DFT results

MgIn2S4 [R-3m] / r2SCAN+rVV10 / density: 3.83 g/cm³ / energy above competing phases: 38 meV/atom / cohesive energy: 3.79 eV/atom [experimental value: MgIn2S4 (spinel, Fd-3m): density 4.132 g/cm³ (X-ray density)]
NiMnS₂ [R3m, no. 160] / r2SCAN meta-GGA / density: 3.96 g/cm³ / energy above competing phases: 81 meV/atom / cohesive energy: 4.17 eV/atom / states at Fermi level: 0.42 per eV per atom
lutetium oxychloride [R-3m, no. 166] / r2SCAN+rVV10 / density: 6.92 g/cm³
corderoite (Hg₃S₂Cl₂) / DFT (PBE) / density: 6.28 g/cm³ / energy above competing phases: -44 meV/atom / cohesive energy: 1.78 eV/atom [experimental value: density 6.9 g/cm³ (α (corderoite), body-centred cubic, from X-ray cell)]
AgHgSBr [Pmma, no. 51] / DFT (PBE) / density: 6.13 g/cm³ / energy above competing phases: -28 meV/atom / cohesive energy: 2.09 eV/atom [experimental value: AgHgSBr (orthorhombic): density 6.59 g/cm³ (X-ray density)]
SbOCl7 [Cm] / r2SCAN+D4 / density: 2.58 g/cm³
La₂NiFeO₆ [C2/m, no. 12] / PBE+U / density: 6.60 g/cm³
Tc₂CoB₂ [Immm, no. 71] / r2SCAN meta-GGA / density: 9.46 g/cm³ / energy above competing phases: -2 meV/atom / cohesive energy: 6.26 eV/atom / states at Fermi level: 0.63 per eV per atom